- BiSbSe3 (Pnma), -3% strain applied along the [010] axis: PET-OMat-S+D3(BJ) (machine-learned potential) average volume per atom 26.5 A^3/atom